First-principles data

Formula & Symmetry & System & Functional & Remark & Result \\
\hline
B2In2P3Sb & No. 160 & - & PET-MAD-S 1.6 (machine-learned potential) & - & Voigt–Reuss–Hill shear modulus 42.47 GPa; Hill Young's modulus EH 108.7 GPa; second-order elastic constant C11 136.2 GPa; second-order elastic constant C12 48.74 GPa; second-order elastic constant C13 44.26 GPa; second-order elastic constant C33 204.8 GPa \\
C28H20F4N6 & P21/m & at 3 GPa & rVV10 & without LO-TO splitting & highest optical phonon frequency at Γ 3367 1/cm \\
CuIn3Zr4 & No. 123 & in the Zr4AuIn3 lattice & DFT-PBEsol & - & second-order elastic constant C33 141.7 GPa; second-order elastic constant C44 65.36 GPa; Poisson's ratio νH in the Hill approximation 0.283; longitudinal wave speed cL in a polycrystal 4.531 km s⁻¹; shear sound speed (polycrystalline) 2.493 km s⁻¹; θD from elastic constants 301.4 K \\
S4Sc6Te & No. 12 & - & DFT (LDA) & - & theoretical band-gap energy 0.00 eV \\
AsGa2O6P & No. 160 & - & DFT-PBEsol & - & theoretical direct band gap 2.558 eV \\
AsIn3Sb2 & No. 139 & under uniaxial strain of +0.8% in the [110] direction & WC & - & electronic density of states near the Fermi level (within about 0.2 eV) 0.583 states/eV per atom \\
La2AgAuO4 & P-1 & -1% uniaxial strain along [010] & DD-r2SCANH & - & theoretical band-gap energy 3.32 eV \\
Cl12MoRb2W & No. 166 & - & DFT-PBEsol & doubtful: the average over energy may be far from the value at the Fermi level itself, and can even change the other way & electronic density of states near the Fermi level (within about 0.4 eV) 0.539 states/eV per atom \\
orthorhombic silicon disulfide & - & -4.5% (010) biaxial strain & RS-DDH & doubtful: the result may owe much to the strain of another method's geometry & absorption edge at α = 10 μm⁻¹ 5.925 eV; 589 nm reflectivity 12.08 %; refractive index at 589 nm 2.065; refractive index at 193 nm 2.669; extinction coefficient κ (λ = 193 nm) 0.300 \\
ClCs2I3Pb & No. 71 & - & DFT-HSE06 & - & mean atomic volume 50.5 Å³/atom \\
C10H12Br2CuN4O2 & P-1 & at 1 GPa & PET-OMat-S+D3(BJ) (machine-learned potential) & - & softest optical mode frequency at q = 0 (negative if unstable) 48.94 1/cm \\
In2Al3P5 & R3m & +1.5% biaxial strain in the (10-10) plane & DFT-PBEsol & - & CBM effective mass 0.37 m0 \\
Cd4PbS5 & No. 160 & - & PET-OMat-S (machine-learned potential) & without LO-TO splitting & highest optical phonon frequency at Γ 285 1/cm \\
Ti3Pd2PtGe2Si & Amm2 & +2% uniaxial strain along [001] & DFT-r2SCAN & - & electronic density of states near the Fermi level (within about 0.2 eV) 0.461 states/eV per atom; strain energy 3.308 meV/atom; σ_uniaxial (tensile > 0) 3.514 GPa \\
ordered GaTe0.625Se0.375 & No. 6 & Pm-type order, 47% pairs of dissimilar atoms & rev-vdW-DF2 & - & formation enthalpy -0.40 eV atom⁻¹ \\
BaCaO8Y4 & No. 216 & - & MACE-MPA-0 (machine-learned potential) & - & formation enthalpy -3.44 eV atom⁻¹ \\
MoS2Te2Zr & No. 156 & - & rev-vdW-DF2 & - & electronic density of states near the Fermi level (within about 0.2 eV) 0.486 states/eV per atom \\
BTl3Al3Sb7 & R3m & - & SevenNet-l3i5 (machine-learned potential) & - & mean atomic volume 31.4 Å³/atom \\
NiTiO3 & Pnma & - & PBEsol+DMFT & - & theoretical band-gap energy 3.12 eV \\
CdCoRhTi & No. 119 & in the TiRhCoIn lattice & DFT (LDA) & - & electronic density of states near the Fermi level (within about 0.4 eV) 0.518 states/eV per atom \\
Hf2Si4TiZr & No. 6 & under uniaxial strain of -4.5% in the [100] direction & revTPSS & - & electronic density of states near the Fermi level (within about 0.2 eV) 0.247 states/eV per atom \\
NbO4Ti & No. 12 & - & SevenNet-0 (machine-learned potential) & - & bulk modulus B 155 GPa \\
Al5Ni2Ti & No. 8 & - & r2SCAN+rVV10 & - & formation enthalpy -0.36 eV atom⁻¹ \\
Cd7HgSeTe7 & Pmm2 & - & DFT-r2SCAN & - & CBM effective mass 0.07 m0 \\